Sc6CoNiIn4 intermetallic [#139]; MACE-MPA-0 (machine-learned potential); volume per atom: 20.2 A^3/atom
indium bismuth antimonide In4Bi3Sb [#107]; DFT (r2SCAN) (remark: doubtful: it relaxed to a cell whose proportions differ from the given one's by over 8%); volume per atom: 31.3 A^3/atom
Cl2 In2 S1 Sb4 Se7 [#1]; DFT (PBEsol); volume per atom: 24.3 A^3/atom
Br6 Ca1 Li1 Mg1 Na1 [#146]; DFT (PBEsol); volume per atom: 27.0 A^3/atom
Al4 Ga1 In1 N2 P4 [#8]; DFT (PBEsol); volume per atom: 17.4 A^3/atom
cesium potassium palladium hydride CsKPdH4 [#119]; DFT (r2SCAN); volume per atom: 22.2 A^3/atom
rubidium palladium selenide Rb2PdSe2 [#71]; DFT (PBEsol); volume per atom: 28.6 A^3/atom
LaZr8 intermetallic [#139]; DFT (r2SCAN); volume per atom: 24.3 A^3/atom